First-principles data

* oxygen vacancy near the a-Al2O3/a-In3GaZn2O8 interface, 5.2 Å into the amorphous Al2O3 from interface 1: HISS (remark: one site in one model; shallow levels aren't counted; a nearby site is lower; a lower state of another sort isn't counted; a lower structure may be missing) most stable charge state over the full EF range of the a-In3GaZn2O8 bandgap 2 e
* Sn substituting for In near the a-HfO2/a-In3GaZn2O8 interface, 3.1 Å into the amorphous In3GaZn2O8 from interface 1: TASK (remark: one site in one model; shallow levels aren't counted) most stable charge state over the full EF range of the a-In3GaZn2O8 bandgap 1 e